Calculated properties

At the r2SCAN level, LaY2Ge (space group Cmcm) shows an E_f of -0.56 eV per atom. In the lab, TlS (I4/mcm) shows a formation enthalpy of -52.72 kJ/mol, or -0.2732 eV/atom (298 K). According to r2SCAN+rVV10, TlS (space group R-3m) has an E_f of -0.33 eV per atom. According to r2SCAN+rVV10, Ra3SnSe3S (space group R3m) has an E_f of -1.82 eV per atom. At the r2SCAN+rVV10 level, CsPS4 (space group C2/m) shows an E_f of -0.68 eV per atom. At the rev-vdW-DF2 level, PbZrI6 (space group R3) shows an E_f of -0.81 eV per atom. According to HSE06, LiBiTi2O6 (space group R3) has an E_f of -2.50 eV per atom. According to r2SCAN, zinc titanium nitride (space group Pmc21) has an E_f of -1.06 eV per atom. At the r2SCAN level, ThIr2BeB (space group I4mm) shows an E_f of -0.79 eV per atom. According to PBEsol, YPdIn2 (space group Cmcm) has an E_f of -0.71 eV per atom. According to r2SCAN, LiAuAl2 (space group Fm-3m) has an E_f of -0.38 eV per atom. In the lab, HgF2 (Fm-3m) shows a formation enthalpy of -405 kJ/mol (298 K). At the r2SCAN level, mercuric fluoride (space group Pnma) shows an E_f of -1.60 eV per atom. At the r2SCAN level, RhSiS (space group P21/c) shows an E_f of -0.73 eV per atom. At the r2SCAN+rVV10 level, CuNbOCl4 (space group P4/n) shows an E_f of -1.57 eV per atom. At the r2SCAN+rVV10 level, SiBrCl (space group P21/m) shows an E_f of -0.93 eV per atom. According to r2SCAN, Ag2ZnF4 (space group I4/mmm) has an E_f of -1.74 eV per atom. According to r2SCAN, LiRh2As (space group Fm-3m) has an E_f of -0.57 eV per atom. According to r2SCAN, SrCu2As2 (space group I4/mmm) has an E_f of -0.60 eV per atom. According to r2SCAN, Dy7Ir2Te2 (space group Imm2) has an E_f of -1.05 eV per atom. According to r2SCAN+rVV10, LiHfSe2 (space group P-3m1) has an E_f of -1.48 eV per atom. At the r2SCAN+rVV10 level, cesium silver indium chloride double perovskite (space group Fm-3m) shows an E_f of -1.75 eV per atom. At the r2SCAN level, ScNb3O6 (space group Cm) shows an E_f of -2.73 eV per atom. At the r2SCAN+rVV10 level, Tl3CuI4 (space group I-43m) shows an E_f of -0.55 eV per atom. According to PBEsol, HgSb2 (space group P-3m1) has an E_f of 0.03 eV per atom. According to r2SCAN, Li2In3 (space group R-3m) has an E_f of -0.22 eV per atom.